DFT (r2SCAN) gives AgCu₆ (space group No. 166) an electronic density of states near the Fermi level (within about 0.2 eV) of 0.296 states/eV per atom. AM05 gives Nb₃Te (space group No. 223) an electronic density of states near the Fermi level (within about 0.2 eV) of 0.519 states/eV per atom. DFT-LDA predicts that MgV₂B₆ (space group No. 191) has an electronic density of states near the Fermi level (within about 0.2 eV) of 0.250 states/eV per atom. optB86b-vdW gives RhCu₂Al₄ (space group No. 65) (ε_biax = -1% in the (001) plane) an electronic density of states near the Fermi level (within about 0.2 eV) of 0.246 states/eV per atom. HSE12 gives Sr₂Pd₃ZnGe₄ (space group No. 115) an electronic density of states near the Fermi level (within about 0.2 eV) of 0.330 states/eV per atom. DFT (r2SCAN) gives V₃MoC₄ (space group No. 139) an electronic density of states near the Fermi level (within about 0.2 eV) of 0.545 states/eV per atom, a GH of 221.3 GPa, a Hill-averaged Young's modulus of 542.5 GPa, a stiffness matrix element C11 of 679.0 GPa, a stiffness matrix element C12 of 153.8 GPa and a stiffness matrix element C13 of 153.8 GPa. SOGGA predicts that hafnium mononitride (HfN) (space group No. 189) (ε_biax = -1.5% in the (0001) plane) (remark: doubtful: the average over energy may be far from the value at the Fermi level itself, and can even change the other way) has an electronic density of states near the Fermi level (within about 0.2 eV) of 0.536 states/eV per atom. hybrid DFT (HSE06) gives Nb₂MnFeIr₂Al₂ (space group No. 115) (ε_biax = +0.75% in the (001) plane) an electronic density of states near the Fermi level (within about 0.2 eV) of 0.129 states/eV per atom, a spin polarization near EF of 81.66 % and a highest spin moment of any atom of 1.928 μB.